First-principles data

formula	case	functional	remark	result
breaking of the germanium–germanium bond in Ge(SiH3)2(OH)-GeH3 (a molecular model of SiGe) by the HF2⁻ ion in water	reactants plus 3 explicit H2O, etchant conc. 1 M, direct non-adduct route	ωB97M-V/C-PCM//B3LYP-D4	this method missed its lab check; ωB97M-V's barriers for Ge and SiGe are far above those from measured etch rates	log10 of the Eyring rate per bond in s⁻¹ (25 °C, 1 mol/L of etchant) -9.8
aqueous-phase reaction of HF and H3O⁺ with the Si cluster model SiH2F-SiH3 that breaks the Si–Si bond	microsolvated by 3 additional H2O, c(preassociated etchant) = 1 mol/L, associative path	DLPNO-CCSD(T)/CBS//B3LYP-D4 plus ωB97M-V/SMD solvation	this method missed its lab check; the change with temperature is unreliable	log10 of the Eyring rate per bond in s⁻¹ (80 °C, 1 mol/L of preassociated etchant) -7.1
aqueous cleavage of the Sn-O bond of Sn(OH)3-OZn(OH)(H2O)2 (a cluster model of an oxide of In, Ga, Zn or Sn, such as IGZO or ITO) by acid hydrolysis with H3O⁺	extra explicit H2O: 3, etchant: 1 mol/L, reaction type: hydrolysis	LC-ωPBE-D3(BJ)/SMD//B3LYP-D4	this method missed its lab check; the change with temperature is unreliable; the metal has fewer neighbors than in many solids, so may react far more easily than its film; the metal may hold too few waters; ωB97M-V's barriers on metals are below measured ones; forms with a further bridge, which can be much lower, were left out	log10 of the Eyring rate per bond in s⁻¹ (80 °C, 1 mol/L of etchant) 5.3; log10 of the Eyring rate per bond in s⁻¹ (160 °C, 1 mol/L of etchant) 6.5
the aqueous cleavage of the B-O bond of [BF3-OSiH3]⁻ (a cluster model of borosilicate glass) by water (helped by H3PO4)	3 further explicit waters, etchant at 1 mol/L, direct path with no adduct	LC-ωPBE-D3(BJ)/SMD//B3LYP-D4	this method missed its lab check; the change with temperature is unreliable	log10 of the Eyring rate per bond in s⁻¹ (80 °C, 1 mol/L of etchant) -8.8; log10 of the Eyring rate per bond in s⁻¹ (160 °C, 1 mol/L of etchant) -6.3
aqueous-phase reaction of HF and H3O⁺ with the Si cluster model SiH(SiH3)(OH)-SiH3 that breaks the Si–Si bond	microsolvated by 3 additional H2O, c(preassociated etchant) = 1 mol/L, associative path	r2SCAN-D4/SMD//B3LYP-D4	this method missed its lab check; the change with temperature is unreliable	log10 of the Eyring rate per bond in s⁻¹ (80 °C, 1 mol/L of preassociated etchant) -5.1
HF-driven Si-O bond-breaking step of Si(CH3)2-O within the low-k organosilicate model ring Si(CH3)2O(SiH2O), in water	3 additional explicit water molecules, 1 M etchant, associative mechanism	PBE0-D3(BJ)/SMD//B3LYP-D4	this method missed its lab check; the change with temperature is unreliable; a structure keeps a stray imaginary mode	log10 of the Eyring rate per bond in s⁻¹ (80 °C, 1 mol/L of etchant) 5.8
reaction of the SiGe model cluster SiH3-GeH3 with HF2⁻ and NH4⁺ in water that breaks the Si–Ge bond	microsolvated by 3 additional H2O, c(preassociated etchant) = 1 mol/L, associative path	r2SCAN-D4/SMD//B3LYP-D4	this method missed its lab check; the change with temperature is unreliable; rough, as its top isn't a saddle; ωB97M-V's barriers for Ge and SiGe are far above those from measured etch rates	log10 of the Eyring rate per bond in s⁻¹ (80 °C, 1 mol/L of preassociated etchant) -0.7
aqueous-phase scission of the silicon–germanium bond in Si(OH)2F-GeH3 (a molecular model for SiGe) by the OH⁻ ion	3 additional explicit water molecules, 1 M etchant, associative mechanism	PBE0-D3(BJ)/SMD//B3LYP-D4	this method missed its lab check; the change with temperature is unreliable; ωB97M-V's barriers for Ge and SiGe are far above those from measured etch rates	log10 of the Eyring rate per bond in s⁻¹ (80 °C, 1 mol/L of etchant) 4.7